Si₂₈B₆P₄O₇₅ model of BPSG with three B and two P for every 14 Si, reaction B-O + CH3OH → B-OCH3 + H-O of one molecule with one B-O bond, one low-TS site: 1.37 Å B–O bond, target B with 3 O nearest neighbours, departing O with 1 B and 1 Si nearest neighbours at an angle of 125° to the bond, at the saddle point; r2SCAN+rVV10 (remark: the glass is a bond-switching model); net Bader charge of the boron atom under attack: 2.42 e; QTAIM charge of the leaving O atom: -1.52 e; atoms-in-molecules (AIM) net charge of the molecule's oxygen: -1.32 e; Bader charge on the transferred H atom: 0.63 e
sp²-bonded amorphous BN, reaction B-N + HCl → B-Cl + H-N of one molecule with one B-N bond, before reaction, with the molecule by one 1.44 Å bond chosen for a low TS, which joins the attacked B (3 N neighbours) and the leaving N (3 B neighbours, at 106° and 112° to the bond); r2SCAN+rVV10 (remark: the glass is a bond-switching model); net Bader charge of the boron atom under attack: 2.26 e; QTAIM charge of the leaving N atom: -2.22 e; atoms-in-molecules (AIM) net charge of the molecule's chlorine: -0.45 e; Bader charge on the transferred H atom: 0.38 e
amorphous SiBCN with 8% H (modelled as Si28B24N54C8H10), reaction B-N + CH3OH → B-OCH3 + H-N of one molecule with one B-N bond, at one 1.43 Å bond picked as typical, with the attacked B bonded to 2 N and 1 C, and the leaving N to 2 B and 1 Si at angles of 107° and 120° to the bond, at the transition state; r2SCAN+rVV10 (remark: the glass is a bond-switching model; other bonds change too; the highest of 2 saddles; the H passes by way of another atom; the attacked bond doesn't fully break); net Bader charge of the boron atom under attack: 2.19 e; QTAIM charge of the leaving N atom: -2.12 e; atoms-in-molecules (AIM) net charge of the molecule's oxygen: -1.39 e; Bader charge on the transferred H atom: 0.49 e